DFT results

Co incorporated on the Nb sublattice (Co_Nb) in δ′-NbN (P63/mmc) (1 in 24) was studied in PET-OMat-S (machine-learned potential), where its substitutional energy equals 3.1 eV.
Within rigid-ion Morse (force field), Ca2SrBa3O6 (P-62m) is found to have a bulk modulus K of 71 GPa.
Cu2LaMg6 (P4/mmm) was studied in DFT (PBEsol), where its formation enthalpy equals -0.1 eV atom⁻¹.
The (110) surface of fergusonite NbGdO4 (14.4 Å film) was studied in HSE06 hybrid DFT (remark: doubtful: it includes the strain energy of another functional's geometry), where its E_surf equals 1.1 J/m2.